Computed values

compound & system & method & remark & energy of the +4/+3 transition level relative to the valence-band edge of Al$_{0.25}$Ga$_{0.75}$N [eV] \\
\hline
interfacial N dangling bond backed by two Ga and one Al, with F added, in Si$_3$N$_4$ on the polar faces of Al$_{0.25}$Ga$_{0.75}$N & at a depth of 1.1 Å in Al$_{0.25}$Ga$_{0.75}$N, measured from interface 2 between its N face (000$\bar{1}$) and Si$_3$N$_4$ & HISS & one site in one model; a metastable level in HSE06; a lower structure may be missing; a nearby site is lower; a lower state of another sort isn't counted; involves a charge at which the stack's own anions bond to each other; the carrier is trapped on other atoms nearby; the same calculation in HSE06 missed its lab check & 2.99 \\